First-principles data

We ran r²SCAN on HSE06 geometries on a Cu–Ca defect pair (Cu$_{i}$–Ca$_{Al}$) in alpha-aluminium oxide (charge -1, spin 1/2, about C3 symmetry, nucleus: Cu with 6 O at 2.10 to 2.24 Å and 1 Al at 2.14 Å, part of the defect, 2.14 Å from the atom with the most spin) (remark: not checked against measurements; this charge is never the stable one) and found that its nuclear quadrupole coupling constant e²qQ/h of ⁶³Cu is -15.7 MHz.

When a Li–Cu defect pair (Li$_{Zn}$–Cu$_{Zn}$) in zinc(II) oxide (ZnO) (charge 0, spin 1, about Cs symmetry, nucleus: Cu with 4 O at 1.85 to 1.92 Å, part of the defect and with the most spin) is calculated with HSE (remark: not checked against measurements), the nuclear quadrupole coupling constant e²qQ/h of ⁶³Cu is 58.3 MHz and the asymmetry of the EFG tensor is 0.67.

When Cu on the Ge site (Cu$_{Ge}$) in rutile germanium oxide (P4$_2$/mnm) (charge +1, spin 2, about C2v symmetry, nucleus: Cu with 6 O at 1.90 to 1.98 Å, part of the defect and with the most spin) is calculated with HSE (remark: not checked against measurements; the sign means little, as η is near 1), the nuclear quadrupole coupling constant e²qQ/h of ⁶³Cu is -8.30 MHz and the asymmetry of the EFG tensor is 0.92.

When Cu on the Y site (Cu$_{Y}$) in C-type yttrium(III) oxide (charge -1, spin 1/2, on the Y site with 6 O at a mean 2.28 Å, about C1 symmetry, nucleus: Cu with 4 O at 1.96 to 2.13 Å, part of the defect and with the most spin) is calculated with PBEsol on HSE06 geometries (remark: not checked against measurements), the nuclear quadrupole coupling constant e²qQ/h of ⁶³Cu is 55.4 MHz.